Calculated properties

With r2SCAN meta-GGA, we obtain for an In atom (bonded to 5 O; 3.68 Å from the defect) at an O vacancy holding one H (charge +1; as H on metal; the missing O was bonded to 2 In and 1 Ga; nearest metals In at 1.9 Å, Ga at 2.0 Å, In at 2.5 Å, In at 3.4 Å and In at 3.4 Å) in amorphous oxide of In and Ga in the atomic ratio 2:1 (remark: not checked against measurements; a learned potential made the glass; without the cell's charged background, about 0.2 eV higher per unit of positive charge; with the core hole its sign may differ) an In 1s binding energy shift in the initial-state approximation, relative to the In mean in the pristine film of 0.07 eV and an initial-state indium 1s core-electron binding energy minus that of the same atom without the defect of 0.06 eV.